First-principles data

Calculations on an O atom (bonded to 2 In and 1 Ga; 3.45 Å from the defect) at interstitial H (charge +1; as a hydroxyl; nearest metals Ga at 2.4 Å, In at 2.7 Å, In at 2.7 Å, Ga at 3.0 Å and Zn at 3.3 Å) in amorphous indium gallium zinc oxide with an atomic ratio of In:Ga:Zn = 1:3:2 with r²SCAN (remark: such values missed their lab check; a learned potential made the glass; the sign means little, as η is near 1) yield a quadrupole coupling C_Q of ¹⁷O of 3.64 MHz and a field-gradient asymmetry η of 0.94.

With LAK on r²SCAN geometries, we obtain for an O atom (bonded to 3 In; 3.91 Å from the defect) at interstitial H (charge -1; as a hydroxyl; nearest metals In at 2.4 Å, In at 2.5 Å, In at 2.9 Å, Ga at 2.9 Å and Ga at 3.3 Å) in amorphous indium gallium zinc oxide with an atomic ratio of In:Ga:Zn = 3:1:1 (remark: such values missed their lab check; a learned potential made the glass; metals trap two of the electrons, and in HSE06 such forms are almost never as stable as charge +1) a quadrupole coupling C_Q of ¹⁷O of 3.76 MHz.